According to DFT (r2SCAN), an In atom (with a share of the trapped electrons; neighbours O at 2.15, 2.25, 2.27, 2.42 and 2.46 Å; nearest metal Ga at 2.98 Å; 1.86 Å from the defect) at an O vacancy (charge 0; the missing O was bonded to 2 In and 1 Ga; nearest metals In at 1.7 Å, In at 1.9 Å, Ga at 2.6 Å, Ga at 3.1 Å and Ga at 3.4 Å) in amorphous In-Ga-Zn oxide (In:Ga:Zn = 3:2:1) (remark: not checked against measurements; a learned potential made the glass; with the core hole its sign may differ) has an In 1s BE shift (initial state only) vs. mean In BE of the defect-free film of 0.30 eV and an In 1s binding energy shift in the initial-state approximation, relative to the same atom without the defect of 0.21 eV.